First-principles data

1. alpha-GeSe: an optimally tuned hybrid (PBE-based, with a spin-orbit correction) computed excess of the least direct gap over the band gap, by the optimally tuned hybrid 0.36 eV
2. maslovite (BiPtTe): r2SCAN+rVV10 density 11.80 g/cm³, energy above competing phases -14 meV/atom, cohesive energy 4.09 eV/atom, states at Fermi level 0.46 per eV per atom [measured: BiPtTe (maslovite, Pa-3): density 11.81 g/cm³ (calculated from X-ray cell)]